First-principles data

[r²SCAN] Cd7S3Te4 (space group R3m): V/N = 30.8 Å³/atom
[HSE06+D3] Se3S (space group C2), C2 order with 50% unlike pairs: V/N = 31.2 Å³/atom
[rev-vdW-DF2] TiPt3Se6Te2 (space group #156): V/N = 22.3 Å³/atom
[HSEsol] Ti-W-Al compound Ti2WAl2 (space group #12), (001) biaxial strain, ε = +1.2%: V/N = 15.8 Å³/atom
[LDA] SbGaN2 (space group #166): V/N = 12.1 Å³/atom
[r²SCAN] hexagonal zinc metatitanate: V/N = 10.4 Å³/atom
[rSCAN] NaLiRaSnSe4 (space group #82): V/N = 29.5 Å³/atom
[PBEsol] TiNbSn2As2 (space group P4mm), +1.5% biaxial strain in the (001) plane: V/N = 19.8 Å³/atom
[rev-vdW-DF2] titanium tin vanadium sulfide (TiSnVS6) (space group #163) (remark: doubtful): V/N = 19.7 Å³/atom
[HISS] Zr2InN MAX phase, -0.5% uniaxial deformation along [0001]: V/N = 17.2 Å³/atom
[PBEsol] aluminum titanate (space group #58), (010) biaxial strain, ε = +2%: V/N = 12.0 Å³/atom
[r²SCAN+SOC] copper silver tin antimonide (Cu3Ag3Sn2Sb2) (space group #6): V/N = 19.5 Å³/atom
[r²SCAN] MgC2 (space group P42/mnm): V/N = 12.7 Å³/atom
[r²SCAN] barium uranium manganese sulfide (Ba2UMnS6) (space group #225), +1% uniaxial deformation along [110]: V/N = 25.1 Å³/atom
[HSE06+D3] C5N4 (space group R3c): V/N = 15.0 Å³/atom
[r²SCAN] Y-Pd-Zn compound Y3PdZn2 (space group #123), -2.4% uniaxial deformation along [001]: V/N = 22.0 Å³/atom